Calculated properties

With r²SCAN+rVV10, we obtain for Fm-3m LiF(100) on Fd-3m Si(100) a work of separation of 0.263 J/m², a shortest distance across of 2.85 Å and an interface dipole of -1.06 eV.
With r²SCAN+rVV10 with HSE06 band edges, we obtain for a TbMg(100) (Pm-3m)/BeS(100) (F-43m) stack, fit 2 (remark: this method failed a lab check: a barrier's change between two metals on one substrate; 4f levels left out) an electron barrier of 1.13 eV and a hole barrier of 2.95 eV.
With r²SCAN+rVV10, we obtain for TiC(100) (Fm-3m) on Ge2Sb2Te5(0001) (P-3m1) a shortest distance across of 3.01 Å and an interface dipole of 0.135 eV.
With r²SCAN+rVV10, we obtain for Pt2Ge3(100) (Pnma) on NbRu(110) (P4/mmm) a work of separation of 3.67 J/m², a shortest distance across of 2.37 Å and a contact potential of 0.154 eV.
Calculations on the MgZnO (12.5% Mg)/CdZnO (18.75% Cd) heterojunction on a (0001) ZnO substrate with HSE06 with spin–orbit coupling (remark: this method failed a lab check: barrier for holes) yield a hole barrier from the first layer into the second of -0.201 eV.
Calculations on a La2TiO5(001) (Pnma)/HoNiSb(110) (F-43m) heterostructure with r²SCAN+rVV10 with HSE06 band edges (remark: 4f levels left out) yield a valence offset (film less substrate) of -3.65 eV and a conduction offset (film less substrate) of 1.03 eV.
With r²SCAN+rVV10, we obtain for YSi(111) (Cmcm) on VRh3(110) (Pm-3m) a work of separation of 4.10 J/m², a shortest distance across of 2.32 Å and a contact potential of -0.535 eV.
Calculations on Dy(10-10) (P63/mmc) on CaHCl(001) (P4/nmm) with r²SCAN+rVV10 yield a shortest distance across of 2.86 Å and an interface dipole of 0.638 eV.
With r²SCAN+rVV10, we obtain for Pm-3m Sc3InN(110) on Ibam Ba2ZnAs2(010) a shortest distance across of 2.65 Å and an interface dipole of 0.898 eV.
With r²SCAN+rVV10, we obtain for GaP(111)B (F-43m) on BiI3(0001) (R-3) a work of separation of 0.301 J/m², a shortest distance across of 2.77 Å and an interface dipole of 0.617 eV.
With r²SCAN with hybrid band edges, we obtain for an a-Al0.9Pr0.1O0.91N0.39/GaN gate stack (remark: a learned potential made the glass; this method failed a lab check: barrier for electrons; 4f levels left out) an electron barrier of 2.06 eV.
Calculations on I41/amd HfSiO4(110) on R-3m Sr3V2O8(01-12), fit 2 with r²SCAN+rVV10 yield a work of separation of 1.30 J/m², a shortest distance across of 1.80 Å and an interface dipole of 1.01 eV.
Calculations on Ba4As2O(001) (I4/mmm) on MgS(100) (Fm-3m), fit 2 with r²SCAN+rVV10 yield a work of separation of 0.482 J/m², a shortest distance across of 2.68 Å and an interface dipole of -0.902 eV.
With r²SCAN+rVV10, we obtain for SnSe(111) (Cmcm) on Pr2O3(01-11) (P-3m1) a work of separation of 0.706 J/m², a shortest distance across of 2.13 Å and an interface dipole of 0.955 eV.
With HSE06 with spin–orbit coupling, we obtain for the MgS/Ge heterojunction on a (110) Ge substrate a hole barrier from the first layer into the second of -3.32 eV, a calculated first layer's gap of 4.53 eV and a calculated second layer's gap of 0.716 eV.
With r²SCAN+rVV10 with HSE06 band edges, we obtain for the interface between Cu(111) and Sr-terminated SrHfO3(101) (orthorhombic perovskite structure) an electron barrier of 2.52 eV.